Computed values

Q: What does HSE06 give for a copper–carbon defect pair (Cu_i–C_O) in baddeleyite-type HfO2 (charge 0, spin 1/2, on the O site with 4 Hf at a mean 2.20 Å, about C1 symmetry, nucleus: Hf with 6 O at 2.04 to 2.25 Å and 1 C at 2.33 Å, 2.33 Å from the atom with the most spin) (remark: hardly checked against measurements for such a metal; the isotropic part lacks core polarization)?
A: The isotropic ¹⁷⁷Hf hyperfine coupling a is 93.8 MHz and the axial ¹⁷⁷Hf hyperfine coupling b (A∥ = a + 2b) is 13.7 MHz.

Q: What does PBEsol give for layered hexagonal (held flat) ZnS with Mg on 16.7% of the cation sites (stress-free, one quasi-random Zn40Mg8S48 cell) (remark: not checked against measurements)?
A: The energy relative to the wurtzite phase is 286.6 meV per formula unit.

Q: What does rev-vdW-DF2 give for an ordered monolayer of the thiol C11H24S (R-SH → RS* + ½ H2, R = undecyl) on pristine Ta(110) (4.35 molecules/nm², 1 per cell) (remark: not checked against measurements)?
A: The reaction energy per molecule (from the uncoated surface and the gas, negative if favourable) is -3.61 eV, the reaction energy per area (from the uncoated surface and the gas, negative if favourable) is -15.7 eV/nm² and the work function of the uncoated surface is 4.98 eV.

Q: What does HSE06 give for substitutional antimony on the lanthanum site (Sb_La) in A-La2O3 (net spin moment: 0 μB for charge 0, 1 μB for charge -1) (remark: one charge is never the lowest (negative U))?
A: The transition level above valence band (0/-1) is 4.57 eV and the transition level below conduction band (0/-1) is 0.67 eV.

Q: What does rev-vdW-DF2 give for the reaction W(CH3)6(g) + (CH3)2NNH2(g) → W(s) + CH3NCH2(g) + HCN(g) + 5 CH4(g) (remark: this method missed its lab check, putting depositions too far uphill)?
A: The electronic reaction energy is -4.31 eV, the reaction free energy with each gas at 1 bar (200 °C) is -7.81 eV, the reaction free energy with each gas at 1 bar (300 °C) is -8.48 eV and the reaction free energy with each gas at 1 bar (400 °C) is -9.14 eV.

Q: What does r²SCAN on HSE06 geometries give for a vacancy–gallium defect pair (Vac_O–Ga_Al) in theta-Al2O3 (charge -1, spin 1/2, on the Al site with 4 O at a mean 1.77 Å and the O site with 3 Al at a mean 1.79 Å, about C1 symmetry, nucleus: O with 3 Al at 1.88 to 1.94 Å and 1 Ga at 1.99 Å, 4.54 Å from the atom with the most spin)?
A: The quadrupole coupling eQVzz/h of ¹⁷O is -0.59 MHz and the net spin on the atom (in its Voronoi cell) is 0.046 electrons.

Q: What does HSE06//r²SCAN+rVV10 give for initially clean InP(110) after adsorption of 1.4 I atoms per nm² (1.47 nm² surface cell) (remark: r2SCAN+rVV10 missed its lab check on level shifts)?
A: The shift of the vacuum level from the unmodified surface (against the potential deep in the slab) is 0.35 eV.

Q: What does LAK on r²SCAN geometries give for a Ga atom (bonded to 4 O; to 5 O without the defect; 3.29 Å from the defect) at an O vacancy holding one H (charge -1; as H on metal; the missing O was bonded to 2 In and 1 Ga; nearest metals Ga at 1.5 Å, In at 1.8 Å, In at 2.3 Å, Ga at 3.0 Å and Ga at 3.3 Å) in amorphous ternary oxide containing indium and gallium in a mole ratio of 1 to 1 (remark: such values missed their lab check; a learned potential made the glass; it may ionize in a larger cell; metals trap two of the electrons, and in HSE06 such forms are almost never as stable as charge +1; the sign means little, as η is near 1)?
A: The quadrupole coupling C_Q of ⁷¹Ga is -18.0 MHz.

Q: What does HSE06 + one-dimensional multiphonon theory give for substitutional scandium on the titanium site (Sc_Ti) in anatase O2Ti (net spin moment: 0 μB for charge +1, 1 μB for charge 0) (remark: the same atoms are lower as another defect; the spin is unsure; may be a broken-symmetry spin state; the host also self-traps holes; from an extrapolated curve; such values missed their lab check badly, and real capture can be far faster)?
A: The direct multiphonon capture cross-section at 300 K (hole capture at charge 0) is 2.8e-15 cm², the direct multiphonon capture cross-section at 150 K (hole capture at charge 0) is 2.8e-15 cm², the direct multiphonon capture cross-section at 450 K (hole capture at charge 0) is 2.9e-15 cm², the direct multiphonon capture coefficient at 300 K (hole capture at charge 0) is 2.7e-08 cm³/s and the activation energy of the capture cross-section near 300 K (hole capture at charge 0) is 0.00 eV.

Q: What does TASK on r²SCAN geometries give for ZnSe (F-43m) with N on 6.25% of the Se sites (1.4×10²¹ cm⁻³) (periodic array of neutral dopants, at the undoped r2SCAN lattice, no spin-orbit coupling) (remark: not checked against measurements)?
A: The Fermi level below the valence band edge (undoped host with as many holes in jellium) is 0.226 eV.

Q: What does PBE0-D3(BJ)//ωB97X-D3(BJ) give for the gas-phase protolysis InCp + PH3 → In(PH2) + CpH?
A: The reaction enthalpy at 298 K is 97.7 kJ/mol.

Task: estimate the r2SCAN result for an O atom (bonded to 1 Ga and 2 Zn; 2.96 Å from the defect) at an O vacancy (charge 0; the missing O was bonded to 1 Ga and 3 Zn; nearest metals Zn at 1.7 Å, Zn at 1.8 Å, Zn at 1.9 Å, Ga at 3.0 Å and Zn at 3.2 Å) in amorphous ternary oxide containing gallium and zinc in a mole ratio of 1 to 2 (remark: not checked against measurements; a learned potential made the glass; includes a lasting rearrangement of the glass; with the core hole its sign may differ).
Answer: initial-state O 1s binding-energy shift (relative to its element's mean in the defect-free film) -0.53 eV and initial-state O 1s binding-energy shift (relative to the same atom without the defect) -0.12 eV

Q: What does r2SCAN give for a Ga atom (neighbours O at 1.80, 1.80 and 1.81 Å; H at 1.67 Å; nearest metal Ga at 3.05 Å; 1.67 Å from the defect) at an O vacancy holding two H (charge 0; as two H on metals; the missing O was bonded to 2 Ga and 1 Zn; nearest metals Ga at 1.8 Å, Ga at 1.9 Å, Zn at 2.5 Å, Ga at 2.6 Å and Zn at 3.2 Å) in amorphous indium gallium zinc oxide with an atomic ratio of In:Ga:Zn = 1:3:6 (remark: not checked against measurements; a learned potential made the glass; with the core hole its sign may differ)?
A: The initial-state Ga 1s binding-energy shift (relative to its element's mean in the defect-free film) is 0.28 eV and the initial-state Ga 1s binding-energy shift (relative to the same atom without the defect) is 0.75 eV.

Task: estimate the HSE06 result for a Si dangling bond (backed by two Si and one O) with added F near the interface of HfO2/SiO2 on Si(001) (model 2) (0.6 Å into the Si from interface 1, the upper (001) face of Si against SiO2) (remark: one site in one model; the site was built around H, so may be tight; a lower structure may be missing; not checked against measurements).
Answer: binding energy (positive if bound) relative to a free F atom (charge 0 before and after) 6.23 eV, binding energy (positive if bound) relative to a free F atom (Fermi level at the VBM of Si) 5.98 eV, binding energy (positive if bound) relative to a free F atom (Fermi level at mid-gap of Si) 6.23 eV and binding energy (positive if bound) relative to a free F atom (Fermi level at the CBM of Si) 6.20 eV

Q: What does DD-PBE0 on r²SCAN geometries give for an Co atom dissolved interstitially in amorphous Zn2SiO4 (+2 charge state, Fermi level at the middle of the gap, averaged over supercells using the most stable site in each) (remark: not checked against measurements; a learned potential made the glass)?
A: The solution energy (against a free Co atom) is -5.64 eV.

Task: estimate the rev-vdW-DF2 result for F transfer to the surface (TaF5* → TaF4* + F*) on the Si-terminated TaSi2(10-12) slab with a preadsorbed I layer of 6.5 atoms nm⁻² (surface cell area 1.53 nm²) (remark: this method missed its lab check on clean surfaces' barriers; the search may have missed a lower arrangement of the layer; it binds differently on the clean surface).
Answer: energy of the transition state less that on the clean surface, both relative to the gas 1.32 eV

Task: estimate the rev-vdW-DF2 result for the reaction CHC(O)CO* → CHCO* + CO* on Ir(100) (remark: this method missed its lab check).
Answer: activation barrier from the adsorbed reactant 0.07 eV

Q: What does HISS give for the Ge dangling bond backed by Si_2Ge, with added F, in the interface region of SiO2 on a strain-relaxed Si0.5Ge0.5(001) substrate (at a depth of 0.9 Å in the Si0.5Ge0.5 from interface 1) (remark: one site in one model; the site was built around H, so may be tight; a lower structure may be missing; not checked against measurements)?
A: The binding energy (positive if bound) relative to a free F atom (charge 0 before and after) is 4.93 eV, the binding energy (positive if bound) relative to a free F atom (Fermi level at the VBM of Si0.5Ge0.5) is 4.93 eV, the binding energy (positive if bound) relative to a free F atom (Fermi level at mid-gap of Si0.5Ge0.5) is 4.93 eV and the binding energy (positive if bound) relative to a free F atom (Fermi level at the CBM of Si0.5Ge0.5) is 4.35 eV.

Task: estimate the r2SCAN result for an O atom (bonded to 2 Ga and 1 Zn; 3.55 Å from the defect) at an O vacancy holding one H (charge -1; as H on metal; the missing O was bonded to 3 Ga; nearest metals Ga at 1.5 Å, Ga at 1.5 Å, Ga at 1.8 Å, Ga at 3.3 Å and Ga at 3.5 Å) in amorphous ternary oxide containing gallium and zinc in a mole ratio of 5 to 1 (remark: not checked against measurements; a learned potential made the glass; metals trap two of the electrons; without the cell's charged background, about 0.2 eV higher per unit of positive charge; with the core hole its sign may differ).
Answer: initial-state O 1s binding-energy shift (relative to its element's mean in the defect-free film) -0.07 eV and initial-state O 1s binding-energy shift (relative to the same atom without the defect) -0.01 eV

Q: What does r²SCAN molecular dynamics give for a recoiling N atom in GaN (P63mc, no. 186) (wurtzite lattice, 4 Ga nearest neighbours, simulation cell of 192 atoms at 0 K, initial velocity at roughly 3° to [11-20] and 38° to the direction towards a bonded neighbour, along a line passing 0.2 Å from the N atom 3.2 Å in front) (remark: not checked against measurements; may be off, as a trajectory didn't conserve energy well; from the kinematics of one head-on collision with a free atom)?
A: The minimum H ion energy to give the threshold recoil (for any lasting damage) is 59.9 eV, the minimum He ion energy to give the threshold recoil (for any lasting damage) is 21.7 eV, the minimum B ion energy to give the threshold recoil (for any lasting damage) is 15.3 eV, the minimum F ion energy to give the threshold recoil (for any lasting damage) is 15.4 eV, the minimum Ar ion energy to give the threshold recoil (for any lasting damage) is 19.5 eV and the minimum As ion energy to give the threshold recoil (for any lasting damage) is 28.3 eV.

Task: estimate the RPBE result for diffusion of the interstitial N along the Σ9 (221)[1-10] symmetric tilt grain boundary in CsCl-type RuAl (remark: not checked against measurements).
Answer: segregation energy from the same defect in bulk RuAl (negative if bound) -0.65 eV

Task: estimate the r²SCAN+rVV10 result for the band of the bend of OH bonded to Si (mixed with the Si-O stretch of OH bonded to Si; motion of the slab's own bonds; the higher in wavenumber of 2 such; 2 modes per cell) at the reacting site before the step O-SiMe3* + ZrCl4 → O-ZrCl3* + SiMe3Cl (earlier: SiMe3(NMe2) binds at O-H and loses NMe2 as HNMe2) on α-cristobalite SiO2(101) surface with 4.9 single silanol groups per nm² (cell area 1.6 nm²) (remark: not checked against measurements).
Answer: infrared intensity (per cell, field normal to the surface) 0.5 km/mol

Q: What does r²SCAN+rVV10//rev-vdW-DF2 give for the decomposition of adsorbed WOCl4 to adsorbed WCl4 and adsorbed O on silicon-terminated tetragonal WSi2(112) with 14.5 extra silicon atoms preadsorbed per square nanometer (surface cell area 1.24 nm²) (remark: the same calculation in rev-vdW-DF2 missed its lab check on clean surfaces' barriers; the surface itself rearranges; an adsorbed state may be short-lived; the layer rearranges into a lower form than its reference; the barrier may be too high, as the path starts above the reactants' lowest state; the saddle has no imaginary mode on a rigid slab; the search may have missed a lower arrangement of the layer; further bonds break past the saddle)?
A: The reverse activation barrier from the separately adsorbed products is 1.92 eV.

Task: estimate the PBE0-D3(BJ)/SMD//B3LYP-D4 with no outer waters result for the reaction [Sr(H2O)9]²⁺ + C4H4O6²⁻ ⇌ [Sr(C4H4O6)(H2O)6] + 3 H2O in aqueous solution (ligand, in any protonation state: L-tartrate) (remark: the same calculation in ωB97M-V/SMD missed its lab check; the method's mean absolute error on like measurements is 10.0 log units).
Answer: log10 of the binding constant at 25 °C 5.5